Computed values

With HSE, we obtain for trigonal MgSi₁₀C₁₀ (P3m1, no. 156) a calculated minimum direct band gap of 3.62 eV, a D_calc of 3.20 g/cm^3 and a decomposition energy (negative if stable) of 28 meV/atom.

Calculations on orthorhombic Nb₃Be₂Ge₂ (Immm, no. 71) with GGA-PBEsol yield a bulk modulus B of 182 GPa.

Calculations on the (310) surface plane of spinel MnRh₂O₄ with r2SCAN+U yield a γ_surf of 1.81 J/m^2.

Calculations on the (120) surface plane of orthorhombic Hg₂PoSe (Pmmn, no. 59) with r2SCAN+rVV10 (remark: perhaps lowered by a distortion) yield a γ_surf of 0.06 J/m^2.

With r2SCAN+rVV10, we obtain for the (331) surface plane of pyrochlore Sc₂Ge₂O₇ (remark: may be polar) a γ_surf of 1.84 J/m^2.

With r2SCAN+rVV10, we obtain for orthorhombic AuAlTe₂ (Ibam, no. 72) a net spin moment of 0.00 μB/atom.

With r2SCANh, we obtain for triclinic Cu₃V₄WO₁₆ (P-1, no. 2) (remark: the magnetic order is undecided) a net spin moment of 0.04 μB/atom.

Calculations on trigonal Al₇Sn₂GeSiSb₇ (P3m1, no. 156) with HSE yield a calculated electronic band gap of 0.68 eV.

Calculations on monoclinic KInP (C2/m, no. 12) with r2SCAN+rVV10 yield a cell volume per atom of 28.6 Å^3/atom.

With r²SCAN, we obtain for ErIrBe4 (F-43m) a cell volume per atom of 11.7 Å^3/atom.

With r²SCAN, we obtain for Ba2SrC6F5 (P63/mmc) a bulk modulus B of 109 GPa.

Calculations on orthorhombic AcTaO₄ (Cmc2₁, no. 36) with r²SCAN yield a D_calc of 9.17 g/cm^3, a decomposition energy (negative if stable) of -85 meV/atom and a cohesive energy per atom of 7.31 eV/atom.

With r²SCAN, we obtain for rhombohedral Ca₃YO₄ (R-3m, no. 166) a net spin moment of 0.00 μB/atom.

With r2SCANh, we obtain for monoclinic Rb₂BaHf₄Ge₃O₁₆ (Cm, no. 8) a heat of formation of -2.85 eV/atom.

Calculations on spinel Mg₂GeO₄ (temperature: 300) with HSE yield a highest principal lattice thermal conductivity at 300 K from the Peierls–Boltzmann equation with the HSE06 hybrid functional of 31.52 W/(m·K), an isotropic average of κl at 300 K in the absence of isotopic disorder (HSE06 Boltzmann transport calculation) of 32.73 W/(m·K), a HSE06-BTE ratio of four-phonon to total scattering for heat-conducting modes at T = 300 K of 2.5 %, a phonon mean free path at which the normalized cumulative κL reaches 0.5 (BTE with HSE06, T = 300 K) of 115.4 nm, a κL along a at 300 K (HSE06, BTE) of 31.52 W/(m·K) and a bb component of the lattice thermal conductivity tensor at 300 K (BTE with HSE06 force constants) of 31.52 W/(m·K).

Calculations on tetragonal GaHf₄Ge₃Te₄ (P-42m, no. 111) with r²SCAN yield an electrical resistivity at 300 K of 18.9 μΩ cm.

Calculations on calcium ferrite-type NaScTiO₄ with an independent-particle absorption spectrum (r2SCAN, shifted to HSE06's gap) yield a birefringence Δn at 589 nm for a photon energy below the direct gap of 0.147, an index of refraction at λ = 589 nm (if hν is below the direct bandgap) of 2.12, a calculated absorption onset relative to the band gap of 0.08 eV, a birefringence (λ = 589 nm) of 0.147 and a RI at 589 nm of 2.12.

Calculations on CaYHf2N4 (Imma) with r²SCAN yield a D_calc of 8.74 g/cm^3, a decomposition energy (negative if stable) of -4 meV/atom, a cohesive energy per atom of 6.66 eV/atom and a density of states at the Fermi level of 0.14 per eV per atom.

With r2SCAN+U+rVV10, we obtain for Ni2MnCl6 (P-3m1) a cell volume per atom of 20.9 Å^3/atom.

With strained cells' levels (r2SCAN, without spin-orbit coupling), we obtain for cubic MoO₃ (I23, no. 197) (temperature: 900, bands: hse06, carriers: electrons, doping: 19) a deformation potential constant E1 for electrons of 0.6 eV.

Calculations on tetragonal CoBe₄ (I4/m, no. 87) (spin-orbit: if heavy) with phonons alone in r2SCAN, at 300 K yield a phonon-limited electrical resistivity at 300 K of 24.40 μΩ cm and an electron λ_mfp (300 K, r2SCAN, any SOC correction applied) of 6.1 nm.

With AMSET (on r2SCAN's bands), we obtain for trigonal CaAs₂O₆ (P-31m, no. 162) (wavelength: 193, thickness: 2000, diameter: 80, bias: 5, gap: HSE06, bands: semilocal) an electron mobility in the photodiode of 64.3 cm² V⁻¹ s⁻¹ and a hole drift mobility in the photodiode of 3.0 cm² V⁻¹ s⁻¹.

With r²SCAN, we obtain for the (310) surface plane of orthorhombic CdAlSiAs₃ (C222₁, no. 20) an ionization potential of 5.37 eV.

Calculations on cubic ZnO₂ with r2SCANh (remark: without LO-TO splitting) yield a highest optical phonon frequency at Γ of 933 cm^-1.

Calculations on tetragonal Cu₆BeSe₂ (P-4m2, no. 115) with GGA-PBEsol yield a shear modulus μ of 45 GPa and an E-modulus of 118 GPa.

With HSE, we obtain for orthorhombic AgGa₃SbAsS₂ (Pmc2₁, no. 26) a cell volume per atom of 23.9 Å^3/atom.

Calculations on triclinic CaAl₂SiS₆ (P1, no. 1) with r²SCAN yield a calculated electronic band gap of 3.52 eV.

With r²SCAN, we obtain for trigonal Mg₁₇HgSi₉ (P31m, no. 157) a cell volume per atom of 21.2 Å^3/atom.

With GGA-PBEsol, we obtain for B2 PdIn (wavelength: 633, thickness: 10) a lowest plasma energy ħω_p over all polarisations of 7.79 eV, a plasma frequency anisotropy ωp,mid/ωp,max along the principal axes of 1, a R at 633 nm of 42 %, a plasmonic figure of merit −ε′/ε″ at 633 nm of 0.20, a CIE L* of 73 and a colour coordinate a* of -2.

With r2SCAN+U, we obtain for layered perovskite Nd₂Ti₂O₇ a bulk modulus B of 163 GPa.

With r2SCAN, quasi-harmonic to first order, we obtain for cubic V₃Cr₃GeSi (Ia-3, no. 206) a r2SCAN-calculated average linear thermal expansivity at T = 300 K of 7.2 10⁻⁶/K, a mean linear CTE (300–1000 K, r2SCAN) of 8.1 10⁻⁶/K, a r2SCAN-calculated mean Grüneisen constant at 300 K of 1.64 and an αV BT (300 K, r²SCAN) of 4.92 MPa/K.

Calculations on tetragonal ReMn₃Al₅Si₃ (P4mm, no. 99) (gap: HSE06, wavelength: 365, period: 100, width: 30, height: 150) with Meep, on r2SCAN yield a wire-grid polarizer extinction ratio at 365 nm of 47.2 dB and a transmission of the wire grid at 365 nm of 54 %.